Computed values

- ZrTiBi (I4/mmm), (001)-oriented surface: r2SCAN+rVV10 electron work function 3.23 eV